Calculated properties

* methylated amorphous SiO2 (a model of SiOCH), with 2.8 Si-CH3 and 1.4 OH per nm², reaction C4H10O3P* + H* → BuPO3H2 at a full inhibitor layer of butylphosphonic acid (bound by BuPO3H2 + OH* → PC4H10O3* + H2O; 0.7 per nm²), 1.45 nm² cell: r2SCAN+rVV10 (remark: this method missed its lab check on layers' densities and losses; a lower path may exist; one patch of a glass that a learned potential made; the products lie above the transition state; the saddle may be that of another motion; the slab may have a lower form) activation energy barrier 1.35 eV
* Si(100)-(2×1), with one OH and one H on each dimer, and every OH on the same side of the row, etch step (*Si)2(*SiH)Si(OH) + HF(g) → (*Si)2SiF(OH) + *SiH2 (HF breaking the Si-Si dimer bond), 1.18 nm² cell: HSE06-D3(BJ)//r2SCAN+rVV10 (remark: r2SCAN+rVV10 missed its lab check on barriers; a higher saddle may lie on the way; a lower path may exist) forward activation barrier starting from the adsorbed reactant 2.06 eV, ΔETS (relative to the separated reactants) 1.37 eV, reverse reaction barrier 2.68 eV
* β-Si3N4(0001) with 6.0 NH2 and 6.0 NH per nm², etch step (*N)2(*NH)SiF + CHF3(g) → (*N)2SiF2 + *NH(CHF2) (CHF3 breaking the Si-N back bond (to *NH)), 1.50 nm² cell: RPBE//r2SCAN+rVV10 (remark: r2SCAN+rVV10 missed its lab check on barriers) forward activation barrier starting from the adsorbed reactant 5.09 eV, ΔETS (relative to the separated reactants) 5.24 eV, reverse reaction barrier 1.21 eV, max_(i<j) (Ej − Ei) along the reaction path 5.24 eV
* germanium (100) surface in the 2×1 reconstruction with one hydrogen atom at each end of every dimer, etch step (*Ge)2(*GeH)GeF + HCl(g) → (*Ge)2GeClF + *GeH2 (HCl breaking the Ge-Ge dimer bond), 1.28 nm² slab model: HSE06-D3(BJ)//r2SCAN+rVV10 with a ωB97M-V cluster correction (remark: r2SCAN+rVV10 missed its lab check on barriers) E(TS) − E(adsorbed reactants) 1.69 eV, ΔETS vs. isolated reactants 1.35 eV, Ea,rev 2.16 eV
* otherwise H-covered 4H-SiC(11-20), reaction PH3(g) → PH2* + H* (dissociative adsorption; PH2 goes to the Si atom and H to the C atom) at two bonded surface atoms (bare Si and bare C), 1.07 nm² cell: RPBE//r2SCAN+rVV10 (remark: r2SCAN+rVV10 missed its lab check on barriers) surface reaction barrier from the adsorbed reactant, E_act 0.55 eV, energy of the transition state above the separated reactants 0.32 eV, Ea,rev 2.58 eV
* bare Mo(110), reaction SiMe3(NHSiMe3) → hmds* + H* (by N-H scission; SiMe3(NHSiMe3) = hexamethyldisilazane), 1.12 nm² cell: rev-vdW-DF2//r2SCAN+rVV10 (remark: r2SCAN+rVV10 missed its lab check on barriers) ETS − EIS, with the adsorbed state as initial state (IS) 0.68 eV, saddle-point energy relative to the isolated reactants -0.18 eV
* Si0.5Ge0.5(100)(2×1) with one F per dimer atom, etch step (*Si)2GeF2 + HF(g) → (*Si)GeF3 + *SiH (HF breaking the Ge-Si back bond; once the site has reacted with 1 F2), one Ge at the site coordinated before the step to F at 1.72 and 1.77 Å and Si at 2.39 and 2.40 Å, 1.22 nm² simulation cell: HSE06-D3(BJ)//r2SCAN+rVV10 (remark: r2SCAN+rVV10 missed its lab check on barriers; one random arrangement of the alloy) forward activation barrier starting from the adsorbed reactant 2.05 eV, ΔETS (relative to the separated reactants) 1.63 eV, reverse reaction barrier 1.71 eV